crystal & space group & system & method & remark & result \\
\hline
BN & F-43m & sulfur incorporated on the nitrogen sublattice next to magnesium incorporated on the boron sublattice (S$_\text{N}$–Mg$_\text{B}$) & HSE06 & shallow levels aren't counted & highest stable charge state 1 e; lower limit of the stable charge-state range 0 e \\
CrP & Pnma & neutral vacant phosphorus site (Va$_\text{P}$), P-rich & r²SCAN & - & formation energy 2.84 eV \\
3R-MoS$_{2}$ & - & sulfur diffusing interstitially, path: the easiest & r2SCAN+rVV10 on a learned potential's paths & - & activation energy for migration 0.13 eV \\
AlN & - & vacant nitrogen site next to sulfur incorporated on the nitrogen sublattice (Va$_\text{N}$–S$_\text{N}$) & HSE06 & - & (+3/+2) charge transition level above the VBM 0.43 eV; (+3/+2) charge transition level below the CBM 5.17 eV; (+2/+1) charge transition level above the VBM 3.40 eV; (+2/+1) charge transition level below the CBM 2.20 eV; (+1/0) charge transition level above the VBM 4.05 eV; (+1/0) charge transition level below the CBM 1.55 eV \\
(101) anti-Ruddlesden–Popper Ca$_{4}$As$_{2}$O surface & - & terminated by CaO over Ca, from the bulk band edges & HSE06 & - & IP 2.73 eV \\
SrSn2Se3 & Immm & (001) surface, ending in SnSe over SrSe & r2SCAN+rVV10 & - & average surface stress (f$_{xx}$ + f$_{yy}$)/2 (positive in tension) -0.8 N/m \\
MgNi2O4 & I41/amd & (001) surface, ending in half a plane of Mg over 2 O & r²SCAN & - & surface formation energy 0.85 J/m² \\
columbite-type MgNb$_{2}$O$_{6}$ & - & nitrogen incorporated on the oxygen sublattice (N$_\text{O}$), site 8d at 0.24 0.38 0.42 & HSE06 & further charges may be stable & ZPL position for electron capture by a center of charge 0 3.23 eV; E$_{rel}$ (e⁻ capture at q = 0) 1.14 eV; mean phonon energy of the q → q − 1 electron-capture transition with q = 0 61 meV; S (Huang–Rhys, lower bound) for e⁻ capture at q = 0 18.8; classical barrier for electron capture by multiphonon emission at a center of charge 0 0.96 eV; free-to-bound emission peak (radiative electron capture, initial q = 0) 2.09 eV \\